Crystal, Case, Functional, Remark, Base-10 logarithm of the unimolecular rate constant from the adsorbed state in s⁻¹ at 250 °C
amorphous HfO2 with 6.7 OH per nm², "reaction O-[C6H11]* + HfCp(NMe2)3 → O-Hf(C5H5)(NMe2)2* + [C6H11]NMe2 (HfCp(NMe2)3 = (cyclopentadienyl)tris(dimethylamido)hafnium) at a full inhibitor layer of 3-hexyne (bound by hexyne + H* → C6H11*; 2.5 per nm²), 1.19 nm² cell, gas at 10 Pa", transition-state theory on rev-vdW-DF2//r²SCAN+rVV10, not checked against measurements; a higher saddle may lie on the way; an unconfirmed saddle; one patch of a glass that a learned potential made; with estimated vibrations, -15.7
clean W(110) surface, "reaction Hf(NMe2)4 → Hf(NMe2)3* + NMe2* (Hf(NMe2)4 = tetrakis(dimethylamido)hafnium) at a full inhibitor layer of bis(dimethylamino)dimethylsilane (bound by SiMe2(NMe2)2 → SiC4H12N* + C2H6N*; 1.3 per nm²), 1.48 nm² slab cell, gas phase at 10 Pa", transition-state theory on optB88-vdW//r²SCAN+rVV10, "not checked against measurements; an unconfirmed saddle; the inhibitors move aside, over an unknown barrier; with estimated vibrations", -13.7
OH-terminated amorphous Al₂O₃ (7.2 OH nm⁻²), "reaction Si(nPr)Cl3 → Si(nPr)Cl2* + Cl* (Si(nPr)Cl3 = trichloro(propyl)silane), 1.11 nm² slab cell, gas phase at 10 Pa", transition-state theory on ωB97M-V//r²SCAN+rVV10, r2SCAN+rVV10 missed its lab check on sticking probabilities; includes a surface proton's move; one patch of a glass that a learned potential made; the slab has a lower form; with estimated vibrations, 3.2
OH-terminated amorphous SiO₂ (4.1 OH nm⁻²), "reaction O-[C3H9Si]* + AlMe2(OiPr) → O-AlMe(OiPr)* + [C3H9Si]Me (AlMe2(OiPr) = isopropoxodimethylaluminium) at a full inhibitor layer of (dimethylamino)trimethylsilane (bound by SiMe3(NMe2) + H* → SiC3H9* + C2H7N; 2.8 per nm²), less one molecule per cell,, 1.45 nm² slab cell, gas phase at 10 Pa", transition-state theory on rev-vdW-DF2//r²SCAN+rVV10, not checked against measurements; one patch of a glass that a learned potential made; the slab has a lower form; with estimated vibrations, -3.6